[PBEsol] BaPdP (I41md), (100)-oriented surface, 4.4 Å slab (remark: doubtful): density of states within about 0.2 eV of the Fermi level = 0.483 states/eV per atom
[HSE06] Hf3CoGe2 (Pnma), (100)-oriented surface, 15.8 Å slab: density of states within about 0.2 eV of the Fermi level = 0.455 states/eV per atom
[PBEsol] CeSn (P63/mmc), (10-10)-oriented surface, 3.8 Å slab: density of states within about 0.2 eV of the Fermi level = 2.954 states/eV per atom
[r²SCAN] Pd5Au (C2/m), (010)-oriented surface, 8.3 Å slab (remark: doubtful): density of states within about 0.2 eV of the Fermi level = 1.790 states/eV per atom
[HSE06] Au4Ag5In (C2/m), (100)-oriented surface, 14.5 Å slab: density of states within about 0.2 eV of the Fermi level = 0.255 states/eV per atom
[HSE06] Nb4CoAs (P4/mcc), (101)-oriented surface, 7.8 Å slab: density of states within about 0.2 eV of the Fermi level = 0.544 states/eV per atom
[PBEsol] NiCu5 (C2/m), (100)-oriented surface, 7.5 Å slab: density of states within about 0.2 eV of the Fermi level = 0.486 states/eV per atom
[r²SCAN] HfIrGe (P63mc), (10-10)-oriented surface, 11.0 Å slab (remark: doubtful: the cells may differ in a second way, such as a distortion that only some of them made, so their differences needn't come from the stated change): density of states within about 0.2 eV of the Fermi level = 0.576 states/eV per atom